[transition-state theory on optB88-vdW//r²SCAN+rVV10] OH-terminated amorphous SiO₂ (4.1 OH nm⁻²), reaction Ru(tmm)(CO)3 → Ru(tmm)(CO)2* + CO (Ru(tmm)(CO)3 = tricarbonyl(trimethylenemethane)ruthenium) at a full inhibitor layer of trimethoxy(propyl)silane (bound by Si(nPr)(OMe)3 + H* → SiC5H13O2* + CH4O; 2.8 per nm²), less one molecule per cell,, A = 1.45 nm², P = 10 Pa (remark: not checked against measurements; an unconfirmed saddle; one patch of a glass that a learned potential made; the separated products may be too high; the slab has a lower form; with estimated vibrations): log10 of the site-normalized net reaction rate in s⁻¹ at 150 °C, with competing channels neglected = -11.2, log10 of the site-normalized net reaction rate in s⁻¹ at 250 °C, with competing channels neglected = -9.4, log10 of the site-normalized net reaction rate in s⁻¹ at 350 °C, with competing channels neglected = -8.1
[transition-state theory on r²SCAN+rVV10] OH-terminated amorphous Al₂O₃ (7.2 OH nm⁻²), reaction O-H* + Ru(tmm)(CO)3 → O-Ru(CO)3(tmm·H)* (Ru(tmm)(CO)3 = tricarbonyl(trimethylenemethane)ruthenium), A = 1.11 nm², P = 10 Pa (remark: this method missed its lab check on sticking probabilities; a lower path may exist; one patch of a glass that a learned potential made; the product can fall back, so it assumes a further step that takes 1 s; the slab has a lower form; with estimated vibrations): log10 of the site-normalized net reaction rate in s⁻¹ at 150 °C, with competing channels neglected = -10.1, log10 of the site-normalized net reaction rate in s⁻¹ at 250 °C, with competing channels neglected = -10.8, log10 of the site-normalized net reaction rate in s⁻¹ at 350 °C, with competing channels neglected = -11.4, log10 of the site-normalized net reaction rate in s⁻¹ at 450 °C, with competing channels neglected = -11.7
[transition-state theory on r²SCAN+rVV10] a-Si₃N₄ slab terminated by NH₂ (4.3 nm⁻²) and NH (4.3 nm⁻²), reaction N-H* + Ru(acac)3 → N-Ru(acac)2* + Hacac (Ru(acac)3 = tris(acetylacetonato)ruthenium), A = 2.33 nm², P = 10 Pa (remark: this method missed its lab check on sticking probabilities; its edge-sharing tetrahedra may be unusually reactive; one patch of a glass that a learned potential made; the slab has a lower form): log10 of the site-normalized net reaction rate in s⁻¹ at 150 °C, with competing channels neglected = -10.1, log10 of the site-normalized net reaction rate in s⁻¹ at 250 °C, with competing channels neglected = -8.9, log10 of the site-normalized net reaction rate in s⁻¹ at 350 °C, with competing channels neglected = -8.1, log10 of the site-normalized net reaction rate in s⁻¹ at 450 °C, with competing channels neglected = -7.4
[transition-state theory on optB88-vdW//r²SCAN+rVV10] bare (110) face of tungsten, reaction HfCp2Cl2 → Hf(C5H5)2Cl* + Cl* (HfCp2Cl2 = dichlorobis(cyclopentadienyl)hafnium) at a full inhibitor layer of acetic acid (bound by AcOH → C2H3O2* + ½ H2; 7.4 per nm²), less one molecule per cell,, A = 1.48 nm², P = 10 Pa (remark: not checked against measurements; a product has no bond to the surface, and might desorb; from a constrained structure, not a true saddle; the inhibitors move aside, over an unknown barrier; the product can fall back, so it assumes a further step that takes 1 s; with estimated vibrations): log10 of the site-normalized net reaction rate in s⁻¹ at 150 °C, with competing channels neglected = -19.2, log10 of the site-normalized net reaction rate in s⁻¹ at 250 °C, with competing channels neglected = -18.3, log10 of the site-normalized net reaction rate in s⁻¹ at 350 °C, with competing channels neglected = -17.8
[transition-state theory on r²SCAN+rVV10] bare (111) face of copper, reaction [C5H7O2]* + Hf(NMe2)4 → NMe2* + [C5H7O2]Hf(NMe2)3* (Hf(NMe2)4 = tetrakis(dimethylamido)hafnium) at a full inhibitor layer of acetylacetone (enol) (bound by Hacac → C5H7O2* + ½ H2; 2.7 per nm²), less one molecule per cell,, A = 1.48 nm², P = 10 Pa (remark: not checked against measurements; a product has no bond to the surface, and might desorb; from a constrained structure, not a true saddle; the product can fall back, so it assumes a further step that takes 1 s; with estimated vibrations): log10 of the site-normalized net reaction rate in s⁻¹ at 150 °C, with competing channels neglected = 2.3, log10 of the site-normalized net reaction rate in s⁻¹ at 250 °C, with competing channels neglected = -1.6, log10 of the site-normalized net reaction rate in s⁻¹ at 350 °C, with competing channels neglected = -4.3
[transition-state theory on rev-vdW-DF2//r²SCAN+rVV10] OH-terminated amorphous HfO₂ (6.7 OH nm⁻²), reaction MoCl5 → MoCl4* + Cl* at a full inhibitor layer of aniline (bound by aniline + OH* → C6H6N* + H2O; 4.2 per nm²), less one molecule per cell,, A = 1.19 nm², P = 10 Pa (remark: not checked against measurements; from a constrained structure, not a true saddle; in the adsorbed product the ligand only bridges to the surface; one patch of a glass that a learned potential made; the product can fall back, so it assumes a further step that takes 1 s; with estimated vibrations): log10 of the site-normalized net reaction rate in s⁻¹ at 250 °C, with competing channels neglected = -6.6, log10 of the site-normalized net reaction rate in s⁻¹ at 400 °C, with competing channels neglected = -8.2, log10 of the site-normalized net reaction rate in s⁻¹ at 550 °C, with competing channels neglected = -9.2
[transition-state theory on r²SCAN+rVV10] pristine TiN(100), reaction Ru(EtCp)2 → Ru(EtCp)* + EtCp* (Ru(EtCp)2 = bis(ethylcyclopentadienyl)ruthenium), A = 1.16 nm², P = 10 Pa (remark: this method missed its lab check on sticking probabilities; a structure isn't fully relaxed; its electronic state is in doubt; with estimated vibrations): log10 of the site-normalized net reaction rate in s⁻¹ at 150 °C, with competing channels neglected = -13.3, log10 of the site-normalized net reaction rate in s⁻¹ at 250 °C, with competing channels neglected = -11.0, log10 of the site-normalized net reaction rate in s⁻¹ at 350 °C, with competing channels neglected = -9.3, log10 of the site-normalized net reaction rate in s⁻¹ at 450 °C, with competing channels neglected = -8.1
[transition-state theory on optB88-vdW//r²SCAN+rVV10] bare (110) face of molybdenum, reaction Mo(C6H6)2 → C12H11Mo* + H* (by C-H scission) at a full inhibitor layer of aniline (bound by aniline → C6H6N* + ½ H2; 2.6 per nm²), A = 1.54 nm², P = 10 Pa (remark: not checked against measurements; a structure isn't fully relaxed; an unconfirmed saddle; assumes that the H is carried off; the inhibitors move aside, over an unknown barrier; with estimated vibrations): log10 of the site-normalized net reaction rate in s⁻¹ at 150 °C, with competing channels neglected = -10.7, log10 of the site-normalized net reaction rate in s⁻¹ at 250 °C, with competing channels neglected = -8.9, log10 of the site-normalized net reaction rate in s⁻¹ at 350 °C, with competing channels neglected = -7.5
[transition-state theory on r²SCAN+rVV10] bare Ru(0001), reaction C6H13S* → C6H12 + SH* at a full inhibitor layer of hexanethiol (bound by HexSH → C6H13S* + ½ H2; 5.7 per nm²), 1.57 nm² cell (remark: this method missed its lab check on layers' densities and losses; a lower path may exist; other bonds change too; the loss may only thin the layer; with estimated vibrations): log10 of the site-normalized net reaction rate in s⁻¹ at 150 °C, with competing channels neglected = -6.5, log10 of the site-normalized net reaction rate in s⁻¹ at 250 °C, with competing channels neglected = -2.7, log10 of the site-normalized net reaction rate in s⁻¹ at 350 °C, with competing channels neglected = -0.2, log10 of the site-normalized net reaction rate in s⁻¹ at 450 °C, with competing channels neglected = 1.7
[transition-state theory on r²SCAN+rVV10] bare (0001) face of cobalt, reaction [C5H14NSi]* + Hf(NMe2)4 → NMe2* + [C5H14NSi]Hf(NMe2)3* (Hf(NMe2)4 = tetrakis(dimethylamido)hafnium) at a full inhibitor layer of (dimethylamino)trimethylsilane (bound by SiMe3(NMe2) → SiC5H14N* + ½ H2; 2.0 per nm²), A = 1.47 nm², P = 10 Pa (remark: not checked against measurements; a structure isn't fully relaxed; from a constrained structure, not a true saddle; the final products' energy is unknown; with estimated vibrations): log10 of the site-normalized net reaction rate in s⁻¹ at 150 °C, with competing channels neglected = -24.0, log10 of the site-normalized net reaction rate in s⁻¹ at 250 °C, with competing channels neglected = -20.5, log10 of the site-normalized net reaction rate in s⁻¹ at 350 °C, with competing channels neglected = -18.0
[transition-state theory on rev-vdW-DF2//r²SCAN+rVV10] hydroxylated m-ZrO₂(1̄11) slab carrying 4.5 bridging OH per nm², reaction C5H7O2* + H* → Hacac at a full inhibitor layer of acetylacetone (enol) (bound by Hacac + OH* → C5H7O2* + H2O; 3.0 per nm²), A = 1.33 nm² per cell (remark: r2SCAN+rVV10 missed its lab check on layers' densities and losses; a higher saddle may lie on the way; from a constrained structure, not a true saddle; the loss may only thin the layer; with estimated vibrations): log10 of the site-normalized net reaction rate in s⁻¹ at 150 °C, with competing channels neglected = -16.5, log10 of the site-normalized net reaction rate in s⁻¹ at 250 °C, with competing channels neglected = -10.8, log10 of the site-normalized net reaction rate in s⁻¹ at 350 °C, with competing channels neglected = -6.9, log10 of the site-normalized net reaction rate in s⁻¹ at 450 °C, with competing channels neglected = -4.1